formula & space group & system & theory & remark & result \\
\hline
β-Si3N4 & P63/m & B on N's site, on the 2c site with 3 Si neighbours at a mean 1.73 Å & hybrid DFT (HSE06) & - & minimum B–N interatomic distance in charge state +2 1.58 Å; B dopant offset from the lattice site at q = +2 0.86 Å; minimum B–N interatomic distance in charge state +1 1.67 Å; B dopant offset from the lattice site at q = +1 0.76 Å; minimum B–Si interatomic distance in charge state -1 1.85 Å; B dopant offset from the lattice site at q = -1 0.01 Å \\
ordered Sc$_{0.125}$Al$_{0.875}$N & Cm, #8 & B interstitial, ordered alloy & DFT (r2SCAN) & - & minimum B–N interatomic distance in charge state +3 1.46 Å; minimum B–N interatomic distance in charge state +2 1.53 Å; minimum B–N interatomic distance in charge state +1 1.58 Å; minimum B–N interatomic distance in charge state -1 1.40 Å; minimum B–N interatomic distance in charge state -2 1.45 Å; minimum B–N interatomic distance in charge state -3 1.57 Å \\
aluminium nitride & - & B atom occupying a N lattice site & DFT (r2SCAN) & this charge state isn't settled & minimum B–N interatomic distance in charge state +4 1.48 Å; B dopant offset from the lattice site at q = +4 1.89 Å; minimum B–N interatomic distance in charge state +3 1.56 Å; B dopant offset from the lattice site at q = +3 1.88 Å \\
ordered Ga$_{0.125}$Al$_{0.875}$N & Cm, #8 & B interstitial, ordered alloy & hybrid DFT (HSE06) & - & minimum B–N interatomic distance in charge state +3 1.48 Å; minimum B–N interatomic distance in charge state +2 1.58 Å; minimum B–N interatomic distance in charge state +1 1.66 Å; minimum B–N interatomic distance in charge state 0 1.33 Å; minimum B–N interatomic distance in charge state -1 1.39 Å \\
wurtzite InN & P63mc & interstitial B & DFT (r2SCAN) & - & minimum B–N interatomic distance in charge state +3 1.51 Å \\
gallium mononitride & - & B atom occupying a Ga lattice site & DD-RSH-CAM & - & minimum B–N interatomic distance in charge state 0 1.66 Å; B dopant offset from the lattice site at q = 0 0.01 Å \\
orthorhombic tritantalum pentanitride & - & B atom occupying a N lattice site, 4c Wyckoff site, 4 Ta neighbors, mean distance 2.14 Å & hybrid DFT (HSE06) & - & minimum B–N interatomic distance in charge state +6 1.47 Å; B dopant offset from the lattice site at q = +6 3.20 Å; minimum B–N interatomic distance in charge state +5 1.47 Å; B dopant offset from the lattice site at q = +5 3.20 Å; minimum B–N interatomic distance in charge state +2 1.43 Å; B dopant offset from the lattice site at q = +2 2.30 Å \\